Relaxed structures from a DFT study of an ordered monolayer of the alcohol C10H5F17O (R-OH → RO* + H*, R = 1H,1H,2H,2H-perfluorodecyl, H* on a surface anion) on bare α-Al2O3(1-102)

They can include metastable forms, forms that only their symmetry keeps from distorting, and reference structures, such as a clean host or a free molecule. Many lattices were held, and may come from another functional. Learned potentials proposed many of the starting structures, and made any amorphous part.

A slab (36 Al, 20 C, 34 F, 10 H and 56 O atoms), relaxed in rev-vdW-DF2 with the first 30 atoms held:
156
Lattice="-5.94 9.0178 0 -6.6137 -2.2544 0 0 0 42" pbc="T T F"
O -4.201 0.615 1
O -2.243 2.468 1
O -8.386 2.869 1
O -6.427 4.723 1
O -10.612 6.977 1
O -5.957 7.378 1
Al -5.548 -0.554 1.405
Al -2.478 0.701 1.405
Al -6.662 2.955 1.405
Al -3.119 3.955 1.405
Al -10.847 5.209 1.405
Al -7.303 6.209 1.405
O -7.185 -1.349 1.92
O -6.425 1.151 1.92
O -4.756 3.16 1.92
O -8.941 5.415 1.92
O -3.996 5.66 1.92
O -8.181 7.914 1.92
Al -7.914 0.315 2.686
Al -4.635 1.457 2.686
Al -8.82 3.712 2.686
Al -5.485 4.824 2.686
Al -9.669 7.078 2.686
Al -6.391 8.221 2.686
O -4.839 -0.501 3.135
O -2.823 1.323 3.135
O -9.023 1.754 3.135
O -7.008 3.577 3.135
O -11.192 5.831 3.135
O -6.594 6.263 3.135
O -7.328 -0.106 4.426
O -5.309 1.723 4.427
O -9.496 3.974 4.428
O -4.894 4.403 4.434
O -9.077 6.662 4.43
O -7.066 8.482 4.433
Al -5.517 -0.196 4.811
Al -2.203 0.928 4.82
Al -6.391 3.182 4.821
Al -3.08 4.313 4.822
Al -10.572 5.43 4.815
Al -7.262 6.553 4.821
O -3.705 0.1 5.54
O -7.885 2.348 5.533
O -2.955 2.598 5.536
O -7.138 4.848 5.539
O -5.457 6.855 5.539
O -11.32 7.113 5.538
Al -4.441 1.772 6.248
Al -9.521 7.413 6.238
Al -6.205 8.53 6.24
Al -7.783 0.648 6.254
Al -8.626 4.003 6.264
Al -5.319 5.138 6.255
O -5.958 0.551 6.592
O -1.34 0.97 6.629
O -5.53 3.218 6.643
O -3.507 5.047 6.635
O -9.705 5.484 6.609
O -7.708 7.314 6.633
O -6.02 5.434 7.924
O -5.573 8.113 7.933
O -4.284 -1.313 7.955
O -8.413 0.908 7.951
O -3.842 1.315 7.963
O -8.04 3.619 7.965
Al -5.43 0.138 8.287
Al -10.366 5.681 8.315
Al -1.982 1.304 8.391
Al -9.453 2.372 8.416
Al -6.258 3.478 8.388
Al -7.113 6.864 8.352
O -6.809 -0.767 9.117
O -6.044 1.762 9.135
O -4.397 3.814 9.139
O -10.291 4.032 9.125
O -8.619 6.066 9.099
O -1.911 -0.452 9.156
Al -4.189 2.059 9.644
Al -9.433 7.723 9.632
Al -5.282 5.482 9.656
Al -5.941 8.74 9.666
Al -8.402 4.275 9.914
Al -7.635 0.96 10.037
O -2.477 2.049 10.118
O -8.605 2.464 10.144
O -6.616 4.314 10.1
O -6.174 6.981 10.096
O -4.406 0.202 10.234
O -10.806 6.579 10.191
H -5.241 0.174 10.876
H -10.056 5.642 11.072
O -9.256 5.044 11.433
O -6.576 0.584 11.466
H -3.388 4.819 12.104
H -1.777 0.898 12.307
H -6.677 -1.915 12.376
H -4.776 5.884 12.58
C -6.946 0.213 12.778
C -0.818 1.001 12.842
C -9.406 4.54 12.769
C -3.74 5.585 12.82
H -8.402 4.257 13.114
H -7.743 0.874 13.156
H -6.071 0.335 13.44
H -9.778 5.358 13.404
F -4.134 2.734 13.69
F -6.867 7.264 13.781
F -2.902 -0.771 14.016
F -5.882 4.056 14.019
C -3.71 5.011 14.22
C -0.96 0.572 14.285
F -9.027 2.39 14.532
C -4.617 3.762 14.462
C -7.564 8.195 14.517
F -6.322 -1.726 14.878
F -1.706 1.506 14.976
F -4.085 5.983 15.129
F -4.621 0.965 15.646
F -7.957 5.416 15.554
F -6.62 1.934 15.704
C -4.706 3.326 15.974
F -9.739 6.679 15.95
C -7.59 7.72 16.02
C -5.369 1.932 16.254
C -8.448 6.439 16.319
F -6.302 7.461 16.383
F -3.447 3.302 16.498
F -5.435 4.283 16.621
F -2.135 -0.281 16.792
F -5.61 -0.774 17.4
F -8.721 3.663 17.421
F -7.518 0.33 17.675
F -10.55 4.888 17.742
C -5.487 1.579 17.788
C -8.436 5.997 17.834
C -6.224 0.227 18.094
C -9.26 4.694 18.139
F -7.146 5.789 18.219
F -4.227 1.506 18.307
F -6.168 2.579 18.418
F -8.962 7.012 18.581
F -6.072 8.779 19.18
F -2.796 4.144 19.319
F -4.697 5.226 19.545
C -6.229 -0.18 19.61
F -1.803 1.076 19.742
C -9.288 4.276 19.651
C -7.108 -1.434 19.939
C -10.02 2.921 19.941
F -4.953 -0.464 19.998
F -8.013 4.15 20.12
F -6.701 0.854 20.367
F -9.932 5.243 20.368
F -6.922 -1.754 21.24
F -3.371 4.952 21.274

A slab (24 Al, 10 C, 17 F, 5 H and 37 O atoms), relaxed in rev-vdW-DF2 with the first 20 atoms held:
93
Lattice="-1.7554 6.7633 0 -6.6137 -2.2544 0 0 0 42" pbc="T T F"
O -4.201 0.615 1
O -2.243 2.468 1
O -6.427 4.723 1
O -1.772 5.124 1
Al -5.548 -0.554 1.405
Al -2.478 0.701 1.405
Al -6.663 2.955 1.405
Al -3.119 3.955 1.405
O -0.571 0.906 1.92
O -6.425 1.151 1.92
O -4.756 3.16 1.92
O -3.996 5.66 1.92
Al -4.635 1.457 2.686
Al -1.3 2.569 2.686
Al -5.485 4.824 2.686
Al -2.206 5.966 2.686
O -4.839 -0.501 3.135
O -2.823 1.323 3.135
O -7.008 3.577 3.135
O -2.41 4.008 3.135
O -5.309 1.721 4.434
O -0.708 2.154 4.427
O -4.894 4.402 4.429
O -2.882 6.226 4.426
Al -5.508 -0.2 4.821
Al -2.204 0.925 4.816
Al -6.388 3.182 4.821
Al -3.083 4.308 4.821
O -3.702 0.096 5.543
O -2.951 2.6 5.539
O -1.272 4.599 5.533
O -7.136 4.853 5.53
Al -1.154 2.904 6.249
Al -5.329 5.143 6.247
Al -2.01 6.262 6.246
Al -4.449 1.775 6.258
O -5.95 0.547 6.633
O -1.332 0.971 6.593
O -5.536 3.23 6.64
O -3.52 5.05 6.628
O -4.264 -1.326 7.933
O -8.054 3.621 7.936
O -3.811 1.369 7.95
O -1.842 3.151 7.971
Al -1.979 1.197 8.292
Al -5.376 0.096 8.36
Al -6.284 3.525 8.382
Al -2.891 4.682 8.393
O -6.88 -0.687 9.128
O -1.938 -0.457 9.122
O -6.075 1.805 9.108
O -4.397 3.801 9.169
Al -4.253 2.009 9.662
Al -1.038 3.263 9.696
Al -5.284 5.493 9.677
Al -1.842 6.538 10.007
O -4.427 0.23 10.105
O -6.641 4.336 10.113
O -1.992 4.699 10.088
O -2.478 2.063 10.23
H -2.089 1.37 10.88
O -0.941 0.393 11.493
F -6.885 0.938 11.711
F -4.994 2.474 11.986
H -5.099 -1.049 12.162
C -0.416 0.418 12.796
C -6.232 0.583 12.916
C -5.842 -0.864 12.953
F -3.84 0.95 13.122
C -5.028 1.618 13.074
H -1.798 6.18 13.084
H -1.214 0.687 13.511
F -3.359 3.91 13.515
H -5.356 -1.025 13.931
F -7.174 0.868 13.875
F -6.194 3.353 14.191
C -5.126 2.512 14.353
C -3.863 3.388 14.668
F -4.687 5.616 14.924
F -2.923 2.582 15.243
F -5.329 1.701 15.434
F -1.857 5.122 15.64
C -4.185 4.574 15.655
F -1.145 0.673 16.094
C -2.944 5.083 16.465
F -5.13 4.17 16.553
C -1.389 -0.247 17.072
F -2.676 -0.104 17.506
F -2.696 4.201 17.477
F -7.533 4.306 17.954
C -0.447 0.087 18.272
F -0.541 1.408 18.542
F -2.554 6.159 19.375

A slab (24 Al, 10 C, 17 F, 5 H and 37 O atoms), relaxed in rev-vdW-DF2 with the first 20 atoms held:
93
Lattice="-1.7554 6.7633 0 -6.6137 -2.2544 0 0 0 42" pbc="T T F"
O -4.201 0.615 1
O -2.243 2.468 1
O -6.427 4.723 1
O -1.772 5.124 1
Al -5.548 -0.554 1.405
Al -2.478 0.701 1.405
Al -6.663 2.955 1.405
Al -3.119 3.955 1.405
O -0.571 0.906 1.92
O -6.425 1.151 1.92
O -4.756 3.16 1.92
O -3.996 5.66 1.92
Al -4.635 1.457 2.686
Al -1.3 2.569 2.686
Al -5.485 4.824 2.686
Al -2.206 5.966 2.686
O -4.839 -0.501 3.135
O -2.823 1.323 3.135
O -7.008 3.577 3.135
O -2.41 4.008 3.135
O -5.309 1.721 4.434
O -0.708 2.154 4.427
O -4.894 4.402 4.43
O -2.882 6.226 4.426
Al -5.509 -0.2 4.821
Al -2.205 0.925 4.815
Al -6.388 3.182 4.821
Al -3.083 4.308 4.82
O -3.702 0.096 5.543
O -2.951 2.601 5.539
O -1.272 4.6 5.534
O -7.136 4.853 5.53
Al -1.154 2.904 6.248
Al -5.329 5.143 6.246
Al -2.01 6.262 6.246
Al -4.449 1.775 6.256
O -5.95 0.547 6.632
O -1.332 0.97 6.592
O -5.537 3.23 6.64
O -3.52 5.05 6.628
O -4.264 -1.325 7.931
O -3.811 1.369 7.949
O -8.055 3.623 7.936
O -1.842 3.151 7.971
Al -1.98 1.197 8.29
Al -5.377 0.096 8.359
Al -6.284 3.525 8.381
Al -2.892 4.681 8.393
O -6.881 -0.686 9.128
O -1.939 -0.457 9.12
O -6.076 1.806 9.108
O -4.397 3.801 9.168
Al -4.254 2.01 9.659
Al -1.038 3.263 9.696
Al -5.284 5.494 9.675
Al -1.843 6.538 10.001
O -4.428 0.231 10.103
O -6.641 4.336 10.111
O -1.991 4.699 10.087
O -2.48 2.064 10.231
H -2.095 1.373 10.882
O -0.938 0.387 11.492
F -6.893 0.927 11.726
F -5.02 2.483 12.01
H -5.091 -1.045 12.119
C -0.38 0.388 12.782
C -5.817 -0.881 12.93
C -6.222 0.561 12.918
H -1.738 6.15 13.031
F -3.831 0.946 13.088
C -5.026 1.604 13.078
H -1.163 0.623 13.528
F -3.495 4.016 13.544
H -5.307 -1.051 13.894
F -7.155 0.823 13.893
F -6.212 3.262 14.299
C -5.111 2.456 14.386
C -3.875 3.372 14.685
F -2.852 2.581 15.114
F -4.894 5.464 15.207
F -5.245 1.594 15.439
F -1.996 5.351 15.45
C -4.178 4.457 15.79
C -2.882 5.052 16.447
F -1.924 0.552 16.537
F -4.933 3.898 16.781
F -5.866 -1.57 16.898
C -1.347 -0.419 17.301
F -2.336 4.1 17.257
C -6.655 -2.042 17.892
F -2.181 -0.723 18.338
F -7.708 3.831 18.623
F -0.393 1.248 18.686
